Computed values

| crystal | space group | method | result |
|---|---|---|---|
| Zr2TiS2Se4 | C2/m, #12 | DFT (LDA) | density of states within about 0.4 eV of the Fermi level 0.218 states/eV per atom |
| Cd2HgZnS4 | Pmm2 | DFT-PBEsol | energy of formation -0.6 eV per atom |
| ZnRh2Ru | P4/mmm, #123 | mBEEF | density of states within about 0.2 eV of the Fermi level 0.617 states/eV per atom; mean Fermi velocity 4.811 10⁵ m/s |
| Ir2WV | Cmmm, #65 | TPSS | volume 14 Å³ per atom |